Calculations on C13H21NO3 in P21 with r2SCAN+rVV10 yield a Bader partial charge averaged over C sites of 0.33 e, a Bader partial charge averaged over H sites of 0.03 e, a Bader partial charge averaged over O sites of -1.21 e and a Bader partial charge averaged over N sites of -1.24 e.